PBEsol ΔSCF on HSE06 geometries run on heterostructure of SiO2 on 4H-SiC with (11-20) substrate orientation, C atom (bonded to 1 C at 1.57 Å and 3 Si at 1.93 to 1.95 Å; 1.7 Å from the defect's centre; 3.9 Å into the 4H-SiC from the interface) at a Si vacancy (charge +1; spin moment 1 μB; 5.3 Å into the 4H-SiC from the interface) in a stack (remark: atoms' shifts narrowly missed their lab check; one small model of the interface; atoms move off their sites) finished: C 1s initial-state shift with respect to the average binding energy in the interior of the 4H-SiC without the defect = 1.22 eV, final-state contribution to the C 1s core-level shift relative to the mean line inside defect-free 4H-SiC = -0.08 eV